SrCaLi (space group No. 129)
functional: HSEsol
calculated E_gap: 0.00 eV

InAl7As5P3 (space group No. 160)
functional: r2SCAN meta-GGA
volume: 22.6 Å3/atom

Ti3Mo2Cu (space group No. 123)
functional: HSE06 hybrid DFT
D(E) averaged from about 0.2 eV below to about 0.2 eV above EF: 0.749 states/eV per atom
second-order elastic constant C11: 230.6 GPa
second-order elastic constant C12: 122.0 GPa
second-order elastic constant C13: 105.2 GPa
second-order elastic constant C33: 226.7 GPa
second-order elastic constant C44: -59.89 GPa

LiNbOsGe (space group No. 216)
functional: DFT-LDA
E_f: -0.40 eV per atom